Y5InSi2 in I4/mcm by DFT (r2SCAN) -> magnetic moment 0.00 μB/atom
SiO2 with a W3Nb overlayer by DFT (r2SCAN) (remark: a learned potential made the glass) -> unrelaxed work of separation 2.232 J/m²
FeLaPoO6 in P-31c by r2SCAN+SOC -> orbital moments (spins along [0.08 0 1], Fe) 0.015 μB, orbital moments (spins along [1 0 −0.02], Fe) 0.014 μB
NiRh2Ir in I4/mmm by DFT (r2SCAN) -> field gradient Vzz (Ir) -3.61 ×10²¹ V/m², field gradient's asymmetry (Ir) 0.03, quadrupole coupling size (Ir) 71.1 MHz, highest NQR line (Ir) 35.6 MHz
Zn4TiZr3 in P4/mmm by DFT (r2SCAN) (remark: The state that began with all its spins parallel has lost its moments, and lies 1.2 meV per spin above this order in r2SCAN, which is far less than parallel spins do in the model. So its spins don't follow the model, and none of these values can be relied on) -> mean spins by Hirshfeld partitioning (Ti) 0.44 μB
WFeLaCaO6 in P1 by DFT (r2SCAN) -> Curie Weiss temperature -114 K
scheelite-type barium tungsten oxide, Ta atom occupying a W lattice site, in the growth that favours it most by r2SCAN with HSE06 band edges (remark: further charges may be stable) -> formation energy with Fermi level in mid gap 0.76 eV
PtLa2Si in P2_1/m by DFT (r2SCAN) -> field gradient Vzz (Pt) 42.0 ×10²¹ V/m², field gradient's asymmetry (Pt) 0.28
In0.1875Al0.1875Ga0.625N/InxAl1−xN (x = 0.375) on a (0001) GaN substrate by HSE06+SOC (remark: the electron barrier from the first layer into the second missed its lab check) -> electron barrier from the first layer into the second -0.144 eV, theoretical second layer's gap 2.882 eV
SnAgBa4 in C2/c, 119Sn Mössbauer spectrum by DFT (r2SCAN) -> quadrupole splitting (Sn) -0.56 mm/s, field gradient Vzz (Sn) 6.68 ×10²¹ V/m², field gradient's asymmetry (Sn) 0.20
Nb2Ba5O10 in Cmc2_1, electrons by r2SCAN+SOC -> Seebeck coefficient at 300 K (doping 1e+18 per cm³) -516 μV/K, Seebeck coefficient at 300 K (doping 1e+19 per cm³) -320 μV/K, Seebeck coefficient at 300 K (doping 1e+20 per cm³) -146 μV/K, Seebeck coefficient at 300 K (doping 1e+21 per cm³) -47 μV/K
RbLi2Ga2(BO3)3 in P2/c, at 600 K by DFT (r2SCAN) -> median lifetime (heat carriers) 1.7 ps
AuPt4Ba2As3 in P-4m2, 197Au Mössbauer spectrum by DFT (r2SCAN) -> quadrupole splitting (Au) 1.02 mm/s, field gradient Vzz (Au) 9.66 ×10²¹ V/m², field gradient's asymmetry (Au) 0.00
ZnxCd1−xS (x = 0.5625)/GaP1−xSbx (x = 0.4375) on a (110) GaAs substrate by HSE06+SOC (remark: this method failed a lab check: barrier for electrons) -> electron barrier from the first layer into the second 0.538 eV
PtRuNiNb in Pmmm by DFT (r2SCAN) -> field gradient Vzz (Pt) 12.7 ×10²¹ V/m², field gradient's asymmetry (Pt) 0.47
K2NiF4-type dicalcium germanate, Ge self-interstitial, in the growth that favours it most by r2SCAN with HSE06 band edges -> formation energy with Fermi level at valence band top (charge +2) -0.15 eV, formation energy with Fermi level at valence band top (charge +1) 3.26 eV